Computed values

Task: estimate the r2SCAN ΔSCF result for a Zn atom (neighbours O at 1.93, 1.98, 2.04 and 2.09 Å; nearest metal Ga at 2.99 Å; 2.55 Å from the defect) at interstitial H (charge +1; as a hydroxyl; nearest metals Zn at 2.4 Å, In at 2.5 Å, Zn at 2.6 Å, Ga at 3.3 Å and Ga at 3.7 Å) in amorphous InGaZnO4 of low density (4.75 g/cm³) (remark: not checked against measurements; a learned potential made the glass; without the cell's charged background, about 0.2 eV higher per unit of positive charge).
Answer: Zn 2p core-level binding energy shift relative to the Zn average in the defect-free film 0.01 eV